DFT results

Compound, System, Method, Remark, Result
In2O3 (amorphous), "O atom (bonded to 3 In; to 4 In without the defect; 3.47 Å from the defect) at interstitial H (charge +1; as a hydroxyl; nearest metals In at 2.6 Å, In at 2.7 Å, In at 3.1 Å, In at 3.3 Å and In at 3.4 Å)", r²SCAN, "not checked against measurements; a learned potential made the glass; includes a lasting rearrangement of the glass; without the cell's charged background, about 0.2 eV higher per unit of positive charge; with the core hole its sign may differ", initial-state chemical shift of the O 1s binding energy from its mean in the defect-free film -0.40 eV; initial-state ΔBE(O 1s) vs. the same atom without the defect -0.15 eV
amorphous In-Ga-Zn-O (In:Ga:Zn = 5:1:6), "O atom (bonded to 4 In; 2.96 Å from the defect) at an O vacancy holding one H (charge +1; as H on metal; the missing O was bonded to 3 In; nearest metals In at 2.1 Å, In at 2.3 Å, In at 2.5 Å, Zn at 3.4 Å and In at 3.5 Å)", r²SCAN, "not checked against measurements; a learned potential made the glass; without the cell's charged background, about 0.2 eV higher per unit of positive charge; with the core hole its sign may differ", initial-state chemical shift of the O 1s binding energy from its mean in the defect-free film 0.16 eV; initial-state ΔBE(O 1s) vs. the same atom without the defect 0.10 eV
amorphous In-Zn mixed oxide with a molar In-to-Zn ratio of 1:2, "O atom (bonded to 2 In and 2 Zn; 3.19 Å from the defect) at interstitial H (charge -1; as H on metal; nearest metals In at 1.9 Å, In at 2.0 Å, Zn at 2.8 Å, In at 2.9 Å and Zn at 3.1 Å)", r²SCAN, "not checked against measurements; a learned potential made the glass; usually not the lowest form at this charge; without the cell's charged background, about 0.2 eV higher per unit of positive charge; with the core hole its sign may differ", initial-state chemical shift of the O 1s binding energy from its mean in the defect-free film -0.54 eV; initial-state ΔBE(O 1s) vs. the same atom without the defect -0.02 eV
amorphous Ga-Zn mixed oxide with a molar Ga-to-Zn ratio of 2:1, "O atom (bonded to 1 Ga and 2 Zn; to 1 Ga and 3 Zn without the defect; 2.82 Å from the defect) at an O vacancy holding two H (charge +2; as one H on metal and a hydroxyl; the missing O was bonded to 2 Ga and 1 Zn; nearest metals Zn at 1.7 Å, Ga at 1.8 Å, Ga at 3.1 Å, Ga at 3.3 Å and Ga at 3.3 Å)", r²SCAN, "not checked against measurements; a learned potential made the glass; includes a lasting rearrangement of the glass; without the cell's charged background, about 0.2 eV higher per unit of positive charge; with the core hole its sign may differ", initial-state chemical shift of the O 1s binding energy from its mean in the defect-free film -0.47 eV; initial-state ΔBE(O 1s) vs. the same atom without the defect -0.35 eV
amorphous In-Zn oxide (In:Zn = 2:1), "O atom (bonded to 1 In and 3 Zn; 3.26 Å from the defect) at interstitial H (charge -1; as a hydroxyl; nearest metals Zn at 2.3 Å, Zn at 2.4 Å, Zn at 2.7 Å, In at 2.7 Å and In at 3.0 Å)", r²SCAN, "not checked against measurements; a learned potential made the glass; it may ionize in a larger cell; metals trap two of the electrons, and in HSE06 such forms are almost never as stable as charge +1; without the cell's charged background, about 0.2 eV higher per unit of positive charge; with the core hole its sign may differ", initial-state chemical shift of the O 1s binding energy from its mean in the defect-free film 0.21 eV; initial-state ΔBE(O 1s) vs. the same atom without the defect 0.16 eV
amorphous In-Ga mixed oxide with a molar In-to-Ga ratio of 2:1, "O atom (bonded to 1 In and 2 Ga; 2.60 Å from the defect) at an O vacancy with one H 4.3 Å away (charge -1; as H on metal; the missing O was bonded to 2 In and 1 Ga; the metals nearest to the vacant site are In at 1.8 Å, In at 2.0 Å, In at 2.2 Å, In at 2.3 Å and In at 3.8 Å)", r²SCAN, "not checked against measurements; a learned potential made the glass; it may ionize in a larger cell; metals trap two of the electrons, and in HSE06 such forms are almost never as stable as charge +1; without the cell's charged background, about 0.2 eV higher per unit of positive charge; with the core hole its sign may differ", initial-state chemical shift of the O 1s binding energy from its mean in the defect-free film 0.15 eV; initial-state ΔBE(O 1s) vs. the same atom without the defect -0.05 eV
amorphous In-Ga mixed oxide with a molar In-to-Ga ratio of 1:1, "O atom (bonded to 2 In and 1 Ga; 3.29 Å from the defect) at an O vacancy (charge 0; the missing O was bonded to 3 In and 1 Ga; nearest metals Ga at 1.6 Å, In at 2.1 Å, In at 2.6 Å, In at 2.6 Å and Ga at 3.6 Å)", r²SCAN, not checked against measurements; a learned potential made the glass; with the core hole its sign may differ, initial-state chemical shift of the O 1s binding energy from its mean in the defect-free film -0.07 eV; initial-state ΔBE(O 1s) vs. the same atom without the defect 0.17 eV
amorphous In-Ga mixed oxide with a molar In-to-Ga ratio of 1:2, "O atom (bonded to 1 In and 2 Ga; 3.82 Å from the defect) at interstitial H (charge -1; as a hydroxyl; nearest metals Ga at 2.5 Å, In at 2.7 Å, Ga at 2.8 Å, Ga at 3.0 Å and In at 3.1 Å)", r²SCAN, "not checked against measurements; a learned potential made the glass; metals trap two of the electrons, and in HSE06 such forms are almost never as stable as charge +1; without the cell's charged background, about 0.2 eV higher per unit of positive charge; with the core hole its sign may differ", initial-state chemical shift of the O 1s binding energy from its mean in the defect-free film -0.30 eV; initial-state ΔBE(O 1s) vs. the same atom without the defect -0.08 eV
amorphous Ga-Zn mixed oxide with a molar Ga-to-Zn ratio of 1:1, "O atom (bonded to 3 Ga; 3.68 Å from the defect) at interstitial H (charge +1; as a hydroxyl; nearest metals Ga at 2.4 Å, Zn at 2.7 Å, Ga at 2.8 Å, Zn at 2.8 Å and Ga at 3.4 Å)", r²SCAN, "not checked against measurements; a learned potential made the glass; without the cell's charged background, about 0.2 eV higher per unit of positive charge; with the core hole its sign may differ", initial-state chemical shift of the O 1s binding energy from its mean in the defect-free film 0.18 eV; initial-state ΔBE(O 1s) vs. the same atom without the defect 0.04 eV
amorphous In-Ga-Zn-O (In:Ga:Zn = 3:2:1), "O atom (bonded to 3 In; 3.72 Å from the defect) at interstitial H (charge -1; as H on metal; nearest metals In at 1.8 Å, Ga at 2.5 Å, Zn at 2.7 Å, In at 3.0 Å and Ga at 3.1 Å)", r²SCAN, "not checked against measurements; a learned potential made the glass; usually not the lowest form at this charge; without the cell's charged background, about 0.2 eV higher per unit of positive charge; with the core hole its sign may differ", initial-state chemical shift of the O 1s binding energy from its mean in the defect-free film -0.58 eV; initial-state ΔBE(O 1s) vs. the same atom without the defect -0.07 eV
amorphous InGaZnO4 (cooled at 3 K/ps), "O atom (bonded to 1 In, 1 Ga and 2 Zn; 3.27 Å from the defect) at an O vacancy (charge +2; the missing O was bonded to 1 Ga and 2 Zn; nearest metals Zn at 2.1 Å, Ga at 2.1 Å, Zn at 2.9 Å, In at 2.9 Å and Ga at 3.1 Å)", r²SCAN, "not checked against measurements; a learned potential made the glass; includes a lasting rearrangement of the glass; without the cell's charged background, about 0.2 eV higher per unit of positive charge; with the core hole its sign may differ", initial-state chemical shift of the O 1s binding energy from its mean in the defect-free film -0.08 eV; initial-state ΔBE(O 1s) vs. the same atom without the defect -0.36 eV
amorphous Ga-Zn mixed oxide with a molar Ga-to-Zn ratio of 1:2, "O atom (bonded to 1 Ga and 3 Zn; 3.41 Å from the defect) at an O vacancy holding two H (charge 0; as two H on metals; the missing O was bonded to 2 Ga and 1 Zn; nearest metals Zn at 1.7 Å, Ga at 2.3 Å, Ga at 2.3 Å, Zn at 3.4 Å and Ga at 3.4 Å)", r²SCAN, not checked against measurements; a learned potential made the glass; with the core hole its sign may differ, initial-state chemical shift of the O 1s binding energy from its mean in the defect-free film 0.19 eV; initial-state ΔBE(O 1s) vs. the same atom without the defect -0.06 eV
amorphous In-Ga-Zn-O (In:Ga:Zn = 1:4:1), "O atom (bonded to 1 In and 2 Ga; 2.67 Å from the defect) at an O vacancy holding one H (charge +1; as H on metal; the missing O was bonded to 1 In and 2 Ga; nearest metals Ga at 2.0 Å, In at 2.1 Å, Ga at 2.2 Å, Ga at 3.1 Å and In at 3.6 Å)", r²SCAN, "not checked against measurements; a learned potential made the glass; without the cell's charged background, about 0.2 eV higher per unit of positive charge; with the core hole its sign may differ", initial-state chemical shift of the O 1s binding energy from its mean in the defect-free film -0.07 eV; initial-state ΔBE(O 1s) vs. the same atom without the defect 0.11 eV
amorphous In-Ga mixed oxide with a molar In-to-Ga ratio of 1:5, "O atom (neighbours Ga at 1.86 Å (which has 4 O), Ga at 1.87 Å (4 O), In at 2.17 Å (6 O)), defect-free, quenched sample 8", r²SCAN, not checked against measurements; a learned potential made the glass, initial-state chemical shift of the O 1s binding energy from its mean in the defect-free film -0.36 eV
amorphous In-Ga-Zn-O (In:Ga:Zn = 2:1:3), "O atom (bonded to 3 In and 1 Zn; to 3 In without the defect; 3.10 Å from the defect) at interstitial H (charge -1; as a hydroxyl; nearest metals Zn at 2.5 Å, Zn at 2.6 Å, In at 2.8 Å, Ga at 3.0 Å and In at 3.2 Å)", r²SCAN, "not checked against measurements; a learned potential made the glass; it may ionize in a larger cell; metals trap two of the electrons, and in HSE06 such forms are almost never as stable as charge +1; includes a lasting rearrangement of the glass; without the cell's charged background, about 0.2 eV higher per unit of positive charge; with the core hole its sign may differ", initial-state chemical shift of the O 1s binding energy from its mean in the defect-free film -0.20 eV; initial-state ΔBE(O 1s) vs. the same atom without the defect 0.12 eV
amorphous Ga-Zn oxide (Ga:Zn = 5:1), "O atom (bonded to 2 Ga and 1 Zn; 3.57 Å from the defect) at interstitial H (charge -1; as a hydroxyl; nearest metals Ga at 2.3 Å, Zn at 2.4 Å, Ga at 2.6 Å, Ga at 3.1 Å and Zn at 3.2 Å)", r²SCAN, "not checked against measurements; a learned potential made the glass; metals trap two of the electrons; without the cell's charged background, about 0.2 eV higher per unit of positive charge; with the core hole its sign may differ", initial-state chemical shift of the O 1s binding energy from its mean in the defect-free film -0.28 eV; initial-state ΔBE(O 1s) vs. the same atom without the defect -0.01 eV